compound  space group  case  functional  remark  result
Y3Cu3AlIn2  Amm2  -  r2SCAN  doubtful: the reference from which the result counts may be unsound  energy of mixing from YCuIn and YCuAl in the P-62m structure 1.746 meV/atom
AgMg₃Rh  Cmcm  neutral interstitial carbon atom, 30-atom supercell  PBEsol  -  density of states within about 0.4 eV of the Fermi level 0.395 states/eV per atom
Al₄FeLa (001)  Pmma  13.8 Å thick  AM05  -  density of states within about 0.2 eV of the Fermi level 0.668 states/eV per atom
ordered AlP₀.₅Sb₀.₅  R3̄m  -  PET-MAD-S 1.6 (machine-learned potential)  -  volume 19.6 Å³/atom